Simulation summary

PBEsol on HSE06 geometries run on Si3N4/Al0.25Ga0.75N (polar faces), interstitial H (charge +1; 1.8 Å into the amorphous Si3N4 from the interface at the metal face (0001) of Al0.25Ga0.75N; nearest its centre are H at 0.0 Å, N at 1.0 Å and H at 1.6 Å) in a stack (remark: atoms' shifts narrowly missed their lab check; one small model of the interface; includes a wider rearrangement of the stack; a bond of the stack has broken) finished: defect-induced initial-state ΔEB(N 1s) for one atom at a distance of 1.0 Å from the defect center = -0.49 eV, defect-induced initial-state ΔEB(N 1s) for one atom at a distance of 1.9 Å from the defect center = -0.49 eV, defect-induced initial-state ΔEB(Si 2p) for one atom at a distance of 2.3 Å from the defect center = -1.43 eV, defect-induced initial-state ΔEB(Si 2p) for one atom at a distance of 2.4 Å from the defect center = 0.02 eV, defect-induced initial-state ΔEB(Ga 2p) for one atom at a distance of 2.6 Å from the defect center = 0.25 eV, defect-induced initial-state ΔEB(Si 2p) for one atom at a distance of 2.8 Å from the defect center = 0.14 eV